DFT results

PET-MAD-S 1.6+D3(BJ) (machine-learned potential) gives Mg2CdHgI8 [Pm] a formation energy of -1.09 eV/atom. LDA gives SrPbS2O6 [Pm, No. 6] (remark: doubtful: it includes the strain energy of another functional's geometry) a formation energy of -2.05 eV/atom. PET-MAD-S 1.6 (machine-learned potential) predicts that ordered TiSi0.5Ge0.5 [P2_1/m, No. 11] has a formation energy of -0.71 eV/atom. r2SCAN gives HfSnS4 [P-42_1m, No. 113] a formation energy of -1.00 eV/atom. PBE predicts that Ni2AuSn [Fm-3m] (remark: doubtful: it includes the strain energy of another functional's geometry) has a formation energy of -0.10 eV/atom. PBE predicts that T′-La2CuO4 [I4/mmm] has a formation energy of -2.62 eV/atom. PET-OMAD-S (machine-learned potential) predicts that ordered InSb0.25As0.75 [P-43m, No. 215] has a formation energy of -0.15 eV/atom. SCAN predicts that Si2Sb3AsO14 [P3, No. 143] (remark: doubtful: it includes the strain energy of another functional's geometry) has a formation energy of -1.68 eV/atom. PBEsol gives Hf3ZrSi4Se4 [I4mm] a formation energy of -1.11 eV/atom. PBEsol gives Co2Ni2Cu [Immm] a formation energy of 0.04 eV/atom. PBEsol gives Ta2NbN3 [Imm2] a formation energy of -1.37 eV/atom. SevenNet-0 (machine-learned potential) predicts that ordered PtGe0.5Si0.5 [P2_1/m, No. 11] has a formation energy of -0.60 eV/atom. r2SCAN predicts that In2Al2N3As [Pm] has a formation energy of -0.58 eV/atom. PBEsol+D3(BJ) gives RbNaBeF4 [P6_3, No. 173] a formation energy of -3.01 eV/atom. PET-OMAD-S (machine-learned potential) gives thallium monoselenide [I4/mcm, No. 140] a formation energy of -0.25 eV/atom. In the lab, it shows a formation enthalpy of -61 kJ/mol (α, 298.15 K, electrochemical cell). PBEsol predicts that ordered TiGe0.5Si1.5 [C2, No. 5] has a formation energy of -0.61 eV/atom. LDA gives NaYAgIn [P4mm, No. 99] (remark: doubtful: it includes the strain energy of another functional's geometry) a formation energy of -0.18 eV/atom. PBEsol predicts that In2Ga3AlAsP5 [Cm, No. 8] has a formation energy of -0.33 eV/atom. PBE predicts that Y2ScNbO7 [Cm, No. 8] has a formation energy of -3.32 eV/atom. revPBE predicts that Ba2TiSnO6 [Fm-3m, No. 225] has a formation energy of -2.54 eV/atom. PBEsol gives NaGa4 [I4/mmm] a formation energy of -0.14 eV/atom. PBEsol predicts that Ga5AlN4P2 [P3m1, No. 156] (remark: doubtful: it includes the strain energy of another functional's geometry) has a formation energy of -0.42 eV/atom. WC gives VCoSi [Pnma, No. 62] (remark: doubtful: it includes the strain energy of another functional's geometry) a formation energy of -0.64 eV/atom. PBE gives Rb2CaZnBr6 [Fm-3m, No. 225] a formation energy of -1.63 eV/atom. LDA predicts that a freestanding sheet of ordered MnSe0.5Te0.5 [P4mm, No. 99] (thickness 1 layer) (remark: doubtful: it includes the strain energy of another functional's geometry) has a formation energy of 0.06 eV/atom. PET-OMat-S (machine-learned potential) predicts that InGaNAs [R3m, No. 160] has a formation energy of -0.10 eV/atom. MACE-MPA-0 (machine-learned potential) gives PdIn4 [Ccce, No. 68] a formation energy of -0.21 eV/atom. PBE gives Ti2Co3Ga [P6_3/mmc, No. 194] a formation energy of -0.39 eV/atom. MACE-MPA-0+D3(BJ) (machine-learned potential) gives YScIn2N4 [C2/m] a formation energy of -0.91 eV/atom. r2SCAN predicts that Ag2As2S3Te3 [Cm, No. 8] (remark: doubtful: it includes the strain energy of another functional's geometry) has a formation energy of 0.02 eV/atom. PBE gives NbVO5 [Cc, No. 9] a formation energy of -2.46 eV/atom. SevenNet-0+D3(BJ) (machine-learned potential) predicts that Cu3AgIn4S8 [C2, No. 5] has a formation energy of -0.50 eV/atom.